Computed values

When AgIn4Ni6Pd in Pmm2 (biaxial ε∥ = +2.25%, (001) plane) is calculated with PBE, the longest In bond length in the first coordination shell is 3.060 Å and the strain component in the direction normal to (001) is -1.881 %.